Relaxed structures from a DFT study of Be on Ga's site at the Ga core of the 90° Shockley partial in GaSb (F-43m)

They can include metastable forms and reference structures, such as a clean host or a free molecule. Learned potentials proposed many of the starting structures, and made any amorphous part.

The defect in the dipole's cell (BeGa287Sb288, charge +1), relaxed in r2SCAN:
576
Lattice="21.2393 -21.3152 0.0118 23.7565 21.3152 -0.032 0 0 17.3492" pbc="T T T"
Sb 22.125 -18.208 0.022
Ga 24.599 -17.307 0.024
Sb 24.489 -14.651 0.014
Sb 16.974 -14.642 0.014
Ga 19.483 -13.754 0.017
Ga 26.953 -13.716 0.007
Sb 11.88 -11.104 0.024
Sb 19.445 -11.091 0.01
Sb 26.92 -11.075 0
Ga 21.954 -10.21 0.006
Sb 21.987 -7.55 0.002
Ga 16.983 -6.666 -0.002
Ga 24.494 -6.657 -0.002
Ga 31.921 -6.704 0.012
Ga 9.32 -6.614 0.022
Sb 31.969 -4.053 0.011
Sb 24.613 -3.996 -0.006
Sb 9.244 -3.939 0.028
Ga 4.155 -3.103 0.027
Ga 1.244 0.45 0.046
Ga 15.563 0.766 0.001
Sb 38.351 3.059 0.007
Ga 25.374 4.015 -0.011
Ga 40.848 4.014 -0.005
Sb 33.095 6.6 0.024
Sb 25.495 6.671 -0.007
Ga 35.626 7.516 -0.003
Ga 20.528 7.55 -0.016
Ga 28.02 7.551 0
Sb 20.563 10.199 -0.005
Sb 28.065 10.216 -0.002
Ga 15.607 11.042 0.015
Ga 23.051 11.101 -0.011
Ga 30.584 11.102 0.015
Sb 23.022 13.758 -0.01
Sb 30.568 13.776 0.001
Ga 18.055 14.568 -0.018
Ga 25.515 14.653 -0.01
Sb 25.416 17.311 -0.014
Ga 20.406 18.178 -0.014
Sb 3.795 -0.447 0.121
Ga 8.734 0.472 0.12
Ga 33.072 3.907 0.068
Sb 15.584 13.678 0.063
Ga 34.47 -3.264 0.186
Sb 34.99 -0.685 0.694
Sb 37.628 -0.661 1.92
Ga 11.958 0.739 1.858
Sb 13.21 -3.898 2.034
Sb 30.625 -11.088 2.142
Ga 33.132 -10.297 2.146
Ga 13.165 -6.588 2.11
Ga 15.821 -3.103 2.119
Sb 31.106 -0.5 2.117
Sb 23.731 -0.447 2.139
Ga 18.831 0.459 2.147
Ga 26.283 0.463 2.085
Ga 42.52 0.469 2.144
Sb 19.098 3.107 2.136
Sb 26.63 3.108 2.144
Sb 11.782 3.329 2.082
Ga 21.615 3.999 2.144
Ga 7.04 4.065 2.135
Ga 14.305 4.089 2.119
Sb 14.324 6.719 2.142
Ga 9.41 7.604 2.093
Sb 18.391 -18.196 2.183
Ga 20.88 -17.295 2.189
Sb 20.753 -14.643 2.181
Sb 28.189 -14.614 2.16
Ga 15.657 -13.802 2.184
Ga 23.245 -13.756 2.179
Sb 15.651 -11.113 2.176
Sb 23.202 -11.101 2.171
Ga 10.618 -10.179 2.198
Ga 18.176 -10.218 2.182
Ga 25.69 -10.203 2.171
Sb 33.118 -7.67 2.157
Sb 25.717 -7.551 2.165
Sb 10.626 -7.481 2.189
Sb 18.215 -7.544 2.183
Ga 20.743 -6.666 2.172
Ga 28.21 -6.67 2.157
Sb 5.467 -3.964 2.203
Sb 20.869 -4.001 2.174
Sb 28.304 -4.015 2.156
Ga 38.008 -3.276 2.166
Ga 30.8 -3.158 2.182
Ga 23.397 -3.096 2.159
Ga 7.975 -3.015 2.233
Sb 16.274 -0.452 2.199
Sb 4.608 3.104 2.179
Ga 36.935 3.854 2.169
Ga 29.204 3.966 2.156
Sb 29.29 6.64 2.16
Sb 36.884 6.563 2.159
Sb 21.746 6.654 2.154
Ga 16.823 7.537 2.157
Ga 31.836 7.498 2.206
Ga 24.249 7.559 2.158
Sb 16.842 10.175 2.179
Sb 24.298 10.219 2.161
Sb 31.863 10.193 2.181
Ga 19.319 11.074 2.164
Ga 26.806 11.114 2.163
Sb 19.288 13.722 2.166
Sb 26.79 13.779 2.162
Ga 21.761 14.628 2.159
Ga 29.299 14.683 2.171
Sb 21.656 17.282 2.151
Ga 24.124 18.19 2.152
Sb 23.784 20.849 2.166
Ga 35.59 -6.819 2.271
Ga 5.117 0.465 2.263
Sb 34.287 3.007 2.291
Sb 35.564 -4.189 2.373
Sb 7.731 -0.345 2.434
Ga 33.551 0.441 2.609
Sb 12.639 -0.449 4.107
Sb 41.236 -0.468 4.25
Ga 29.874 0.446 4.237
Ga 38.659 0.447 4.202
Sb 16.971 -14.656 4.347
Sb 24.482 -14.656 4.348
Ga 19.482 -13.766 4.348
Ga 26.957 -13.764 4.344
Sb 19.448 -11.105 4.343
Sb 26.907 -11.119 4.336
Ga 14.393 -10.174 4.336
Ga 21.956 -10.22 4.34
Ga 29.387 -10.246 4.318
Sb 21.991 -7.56 4.334
Sb 29.382 -7.616 4.325
Sb 14.41 -7.48 4.316
Ga 31.886 -6.854 4.326
Ga 24.493 -6.659 4.331
Ga 16.953 -6.616 4.343
Sb 31.886 -4.237 4.324
Sb 24.611 -4.003 4.323
Sb 17.038 -3.936 4.348
Ga 12.031 -3.069 4.263
Ga 19.614 -3.09 4.329
Ga 27.115 -3.106 4.32
Sb 27.385 -0.453 4.293
Ga 1.262 0.458 4.333
Ga 22.506 0.458 4.322
Sb 15.428 3.132 4.296
Sb 22.842 3.105 4.311
Sb 38.321 3.091 4.321
Ga 17.93 3.994 4.325
Ga 25.377 4.005 4.309
Ga 40.845 4 4.312
Ga 10.611 4.194 4.321
Sb 18.024 6.644 4.331
Sb 25.503 6.668 4.32
Sb 10.633 6.801 4.277
Ga 20.517 7.532 4.325
Ga 35.627 7.499 4.339
Ga 13.13 7.594 4.322
Ga 28.029 7.556 4.323
Sb 13.121 10.217 4.331
Sb 20.556 10.183 4.328
Sb 28.08 10.229 4.327
Ga 23.042 11.091 4.331
Ga 30.604 11.132 4.34
Sb 23.012 13.747 4.329
Sb 30.611 13.821 4.335
Ga 18.056 14.592 4.344
Ga 25.502 14.64 4.328
Sb 25.392 17.296 4.322
Ga 20.414 18.196 4.315
Sb 22.134 -18.206 4.354
Ga 24.608 -17.304 4.36
Sb 11.88 -11.116 4.36
Ga 9.377 -6.527 4.369
Sb 39.222 -4.076 4.36
Sb 9.379 -3.817 4.378
Ga 4.121 -3.116 4.359
Sb 3.777 -0.455 4.361
Sb 19.936 -0.439 4.371
Ga 15.13 0.496 4.39
Sb 30.431 3.062 4.353
Sb 8.182 3.237 4.357
Sb 33.088 6.589 4.407
Ga 15.621 11.029 4.359
Sb 15.605 13.655 4.402
Ga 34.295 -3.292 4.538
Ga 33.055 3.893 4.466
Ga 8.788 0.678 4.742
Sb 33.806 -0.698 5.064
Ga 11.027 0.679 5.84
Sb 31.155 -0.674 6.255
Sb 37.674 -0.508 6.436
Ga 42.502 0.453 6.424
Sb 11.807 3.17 6.407
Sb 18.364 -18.208 6.517
Ga 20.862 -17.312 6.522
Sb 20.741 -14.656 6.52
Sb 28.18 -14.605 6.534
Ga 15.705 -13.751 6.516
Ga 23.235 -13.771 6.52
Sb 15.675 -11.079 6.501
Sb 23.192 -11.115 6.511
Sb 30.623 -11.078 6.495
Ga 33.12 -10.256 6.516
Ga 10.619 -10.182 6.529
Ga 18.195 -10.199 6.506
Ga 25.68 -10.221 6.503
Sb 25.7 -7.572 6.501
Sb 33.113 -7.629 6.524
Sb 10.628 -7.486 6.534
Sb 18.228 -7.533 6.496
Ga 20.753 -6.659 6.496
Ga 28.192 -6.707 6.496
Ga 13.164 -6.578 6.508
Sb 28.256 -4.065 6.495
Sb 5.422 -4.009 6.521
Sb 20.874 -4 6.485
Sb 13.212 -3.886 6.512
Ga 30.748 -3.276 6.474
Ga 37.968 -3.173 6.509
Ga 7.911 -3.053 6.534
Ga 23.402 -3.098 6.488
Ga 15.802 -3.014 6.543
Sb 23.729 -0.449 6.482
Ga 26.244 0.48 6.473
Sb 4.583 3.114 6.529
Sb 19.117 3.091 6.497
Sb 26.601 3.122 6.491
Ga 14.289 4.034 6.492
Ga 21.63 3.989 6.486
Ga 29.157 4.002 6.489
Ga 37.042 3.983 6.528
Sb 21.748 6.649 6.493
Sb 14.324 6.673 6.483
Sb 29.272 6.666 6.502
Sb 36.951 6.651 6.505
Ga 16.815 7.529 6.508
Ga 24.252 7.545 6.491
Ga 31.811 7.537 6.541
Ga 9.408 7.609 6.471
Sb 16.841 10.169 6.528
Sb 24.295 10.204 6.496
Sb 31.854 10.218 6.518
Ga 19.325 11.057 6.499
Ga 26.801 11.092 6.497
Sb 19.301 13.702 6.498
Sb 26.772 13.754 6.496
Ga 21.765 14.641 6.496
Ga 29.276 14.646 6.499
Sb 21.661 17.299 6.49
Ga 24.133 18.205 6.492
Sb 23.814 20.867 6.471
Ga 35.599 -6.806 6.576
Sb 35.572 -4.175 6.646
Sb 7.326 -0.437 6.645
Ga 4.848 0.454 6.58
Ga 18.667 0.454 6.555
Sb 34.52 3.058 6.635
Ga 7.021 4.076 6.553
Sb 16.062 -0.352 6.711
Ga 35.245 0.486 6.944
Sb 11.038 -0.419 8.293
Ga 30.136 0.45 8.532
Ga 11.703 -3.014 8.577
Sb 20.011 -0.462 8.642
Sb 27.548 -0.454 8.573
Sb 41.4 -0.468 8.635
Ga 38.913 0.432 8.557
Ga 22.523 0.461 8.636
Sb 30.466 3.092 8.629
Ga 10.677 4.107 8.595
Sb 10.64 6.731 8.62
Sb 22.117 -18.21 8.699
Ga 24.588 -17.307 8.704
Sb 24.484 -14.651 8.692
Sb 16.975 -14.643 8.69
Ga 19.485 -13.756 8.689
Ga 26.947 -13.715 8.69
Sb 11.88 -11.104 8.7
Sb 19.446 -11.093 8.679
Sb 26.919 -11.073 8.678
Ga 14.404 -10.203 8.675
Ga 21.955 -10.21 8.678
Ga 29.406 -10.191 8.663
Sb 29.425 -7.551 8.67
Sb 14.446 -7.524 8.652
Sb 21.987 -7.55 8.67
Ga 24.494 -6.656 8.669
Ga 31.923 -6.707 8.688
Ga 9.298 -6.63 8.701
Ga 16.982 -6.647 8.669
Sb 31.971 -4.055 8.686
Sb 39.214 -4.103 8.654
Sb 9.207 -3.965 8.71
Sb 17.102 -3.983 8.659
Sb 24.612 -3.995 8.66
Ga 4.146 -3.105 8.705
Ga 19.655 -3.108 8.66
Ga 27.122 -3.094 8.658
Ga 1.232 0.448 8.724
Sb 8.264 3.114 8.68
Sb 22.842 3.106 8.663
Sb 38.353 3.058 8.682
Sb 15.511 3.245 8.688
Ga 33.07 3.907 8.741
Ga 25.369 4.012 8.663
Ga 40.85 4.012 8.67
Ga 17.99 4.06 8.665
Sb 33.094 6.6 8.698
Sb 18.061 6.691 8.676
Sb 25.492 6.668 8.667
Ga 28.016 7.545 8.674
Ga 35.626 7.515 8.672
Ga 13.128 7.563 8.657
Ga 20.545 7.566 8.666
Sb 13.124 10.187 8.657
Sb 20.572 10.211 8.673
Sb 28.058 10.208 8.673
Ga 15.609 11.046 8.698
Ga 23.058 11.108 8.665
Ga 30.576 11.091 8.69
Sb 15.585 13.682 8.739
Sb 23.023 13.763 8.665
Sb 30.551 13.761 8.677
Ga 18.057 14.572 8.658
Ga 25.514 14.654 8.666
Sb 25.409 17.311 8.663
Ga 20.41 18.181 8.661
Sb 3.775 -0.45 8.799
Ga 8.568 0.436 8.799
Ga 34.471 -3.264 8.861
Ga 14.926 0.689 8.985
Sb 34.991 -0.684 9.37
Ga 12.656 0.689 10.043
Sb 37.63 -0.66 10.594
Sb 13.23 -3.856 10.693
Ga 26.293 0.464 10.748
Sb 11.882 3.178 10.722
Sb 28.188 -14.618 10.838
Sb 23.2 -11.1 10.846
Sb 30.624 -11.087 10.821
Ga 33.129 -10.293 10.84
Ga 18.177 -10.221 10.85
Ga 25.688 -10.2 10.848
Sb 33.116 -7.666 10.839
Sb 18.219 -7.55 10.845
Sb 25.714 -7.548 10.84
Ga 20.746 -6.668 10.841
Ga 28.207 -6.664 10.835
Ga 13.172 -6.55 10.778
Sb 20.874 -4.004 10.835
Sb 28.301 -4.009 10.83
Ga 38.008 -3.275 10.843
Ga 23.4 -3.096 10.828
Ga 15.855 -3.031 10.804
Sb 31.1 -0.499 10.788
Sb 23.75 -0.448 10.79
Ga 18.908 0.458 10.836
Ga 42.526 0.469 10.828
Sb 19.13 3.109 10.842
Sb 26.632 3.11 10.817
Ga 36.934 3.853 10.843
Ga 21.629 4.004 10.836
Ga 29.204 3.968 10.829
Ga 7.03 4.059 10.816
Ga 14.305 4.146 10.849
Sb 29.292 6.642 10.834
Sb 36.883 6.563 10.833
Sb 21.757 6.658 10.835
Sb 14.345 6.757 10.846
Ga 9.41 7.604 10.782
Ga 16.839 7.56 10.848
Ga 24.255 7.562 10.836
Sb 24.301 10.221 10.838
Ga 19.328 11.087 10.842
Ga 26.806 11.114 10.84
Sb 19.293 13.732 10.843
Sb 26.787 13.777 10.839
Ga 21.766 14.635 10.836
Ga 29.294 14.679 10.848
Sb 21.658 17.288 10.829
Ga 24.127 18.194 10.832
Sb 18.39 -18.197 10.861
Ga 20.878 -17.296 10.868
Sb 20.751 -14.643 10.857
Ga 15.656 -13.803 10.859
Ga 23.243 -13.755 10.856
Sb 15.652 -11.114 10.851
Ga 10.621 -10.169 10.872
Sb 10.636 -7.47 10.861
Ga 35.59 -6.817 10.949
Sb 5.457 -3.971 10.88
Ga 30.799 -3.157 10.856
Ga 7.961 -3.022 10.922
Sb 16.417 -0.415 10.861
Sb 4.597 3.102 10.86
Ga 31.838 7.502 10.88
Sb 16.853 10.192 10.86
Sb 31.866 10.197 10.856
Sb 23.794 20.853 10.857
Sb 35.564 -4.187 11.049
Ga 5.082 0.461 10.955
Sb 34.285 3.007 10.964
Sb 7.67 -0.36 11.137
Ga 33.547 0.442 11.281
Sb 12.697 -0.36 12.569
Ga 12.081 -2.956 12.912
Sb 41.234 -0.468 12.928
Ga 29.871 0.447 12.911
Ga 38.658 0.448 12.878
Ga 10.684 4.129 12.932
Sb 10.66 6.755 12.925
Sb 22.132 -18.206 13.036
Ga 24.605 -17.304 13.038
Sb 16.97 -14.656 13.022
Sb 24.481 -14.656 13.026
Ga 19.481 -13.765 13.023
Ga 26.956 -13.763 13.019
Sb 11.881 -11.113 13.032
Sb 19.447 -11.104 13.016
Sb 26.906 -11.118 13.011
Ga 14.392 -10.167 13.008
Ga 21.955 -10.218 13.015
Ga 29.386 -10.244 12.995
Sb 21.99 -7.559 13.008
Sb 29.38 -7.613 13.001
Sb 14.413 -7.471 12.98
Ga 31.883 -6.851 13.005
Ga 24.491 -6.656 13.006
Ga 16.965 -6.634 13.008
Ga 9.391 -6.504 13.037
Sb 31.882 -4.234 13
Sb 39.221 -4.076 13.037
Sb 17.067 -3.966 12.996
Sb 24.61 -4 12.997
Sb 9.422 -3.792 13.041
Ga 4.124 -3.115 13.04
Ga 19.639 -3.1 13.003
Ga 27.114 -3.102 12.996
Sb 20.058 -0.459 13.015
Sb 27.38 -0.448 12.969
Ga 1.273 0.459 13.032
Ga 15.173 0.539 12.968
Ga 22.587 0.458 12.996
Sb 22.864 3.11 12.995
Sb 30.431 3.063 13.027
Sb 38.319 3.091 12.997
Sb 8.219 3.238 13.017
Ga 17.867 3.983 12.99
Ga 25.391 4.012 12.99
Ga 40.843 4 12.988
Sb 18.028 6.637 13.013
Sb 25.512 6.674 12.997
Ga 20.513 7.533 12.999
Ga 35.627 7.501 13.013
Ga 13.148 7.582 13.04
Ga 28.036 7.562 12.999
Sb 13.122 10.207 13.018
Sb 20.558 10.183 13.004
Sb 28.087 10.235 13.002
Ga 15.617 11.03 13.038
Ga 23.043 11.093 13.007
Ga 30.61 11.142 13.014
Sb 23.014 13.749 13.005
Sb 30.623 13.832 13.007
Ga 18.055 14.592 13.021
Ga 25.504 14.642 13.005
Sb 25.395 17.298 13.002
Ga 20.414 18.196 12.993
Sb 3.793 -0.454 13.075
Sb 15.359 3.191 13.076
Ga 33.054 3.895 13.14
Sb 33.089 6.591 13.081
Sb 15.605 13.656 13.079
Ga 34.292 -3.29 13.214
Ga 8.805 0.677 13.399
Sb 33.801 -0.696 13.738
Ga 11.125 0.822 14.329
Sb 31.15 -0.671 14.931
Sb 11.967 3.243 15.037
Ga 30.745 -3.273 15.15
Sb 37.669 -0.508 15.109
Ga 42.498 0.454 15.103
Be 14.27 4.048 15.075
Sb 14.32 6.507 15.138
Ga 9.427 7.588 15.111
Sb 18.364 -18.208 15.194
Ga 20.861 -17.31 15.201
Sb 20.74 -14.654 15.197
Sb 28.191 -14.605 15.203
Ga 23.235 -13.769 15.195
Ga 15.703 -13.749 15.189
Sb 15.674 -11.077 15.173
Sb 23.19 -11.112 15.187
Sb 30.63 -11.093 15.159
Ga 33.122 -10.256 15.193
Ga 10.623 -10.175 15.201
Ga 18.196 -10.204 15.183
Ga 25.679 -10.219 15.177
Sb 25.698 -7.57 15.176
Sb 33.111 -7.63 15.201
Sb 10.639 -7.476 15.201
Sb 18.231 -7.541 15.171
Ga 20.756 -6.664 15.175
Ga 28.19 -6.706 15.172
Ga 13.172 -6.559 15.171
Sb 28.253 -4.064 15.172
Sb 5.444 -3.999 15.196
Sb 20.884 -4.005 15.165
Sb 13.221 -3.862 15.163
Ga 37.965 -3.173 15.184
Ga 7.945 -3.059 15.193
Ga 15.834 -3.095 15.197
Ga 23.41 -3.098 15.169
Sb 23.751 -0.45 15.178
Sb 16.265 -0.447 15.158
Ga 18.829 0.464 15.17
Ga 26.26 0.482 15.162
Sb 4.601 3.116 15.2
Sb 19.114 3.111 15.154
Sb 26.611 3.124 15.171
Ga 21.63 3.996 15.162
Ga 29.164 4.006 15.167
Ga 37.04 3.984 15.203
Ga 7.04 4.077 15.2
Sb 21.752 6.653 15.166
Sb 29.277 6.67 15.178
Sb 36.95 6.652 15.179
Ga 16.755 7.503 15.165
Ga 24.256 7.55 15.166
Ga 31.815 7.542 15.217
Sb 16.831 10.147 15.199
Sb 24.3 10.209 15.171
Sb 31.859 10.224 15.192
Ga 19.312 11.045 15.171
Ga 26.806 11.098 15.172
Sb 19.297 13.693 15.172
Sb 26.781 13.761 15.171
Ga 21.76 14.636 15.171
Ga 29.288 14.655 15.171
Sb 21.66 17.295 15.166
Ga 24.131 18.202 15.169
Sb 23.808 20.865 15.154
Ga 35.597 -6.805 15.251
Sb 35.569 -4.175 15.32
Ga 4.919 0.463 15.279
Sb 34.519 3.059 15.31
Sb 7.426 -0.434 15.353
Ga 35.24 0.487 15.618
Sb 11.339 -0.343 16.913
Ga 30.139 0.45 17.214
Ga 38.906 0.432 17.229
Sb 15.36 3.338 17.171
Ga 10.682 4.122 17.159
Ga 14.404 -10.204 17.347
Ga 29.41 -10.202 17.326
Sb 29.427 -7.558 17.34
Sb 14.442 -7.523 17.319
Sb 39.211 -4.107 17.328
Sb 17.115 -4.002 17.337
Ga 19.666 -3.114 17.339
Ga 27.123 -3.095 17.337
Ga 11.755 -2.994 17.266
Sb 20.013 -0.467 17.334
Sb 27.552 -0.455 17.262
Sb 41.39 -0.471 17.307
Ga 22.529 0.461 17.329
Sb 8.282 3.126 17.338
Sb 22.846 3.107 17.334
Sb 30.469 3.092 17.307
Ga 17.919 4.035 17.315
Sb 10.651 6.742 17.28
Sb 18.035 6.675 17.327
Ga 13.156 7.532 17.261
Sb 13.131 10.162 17.322
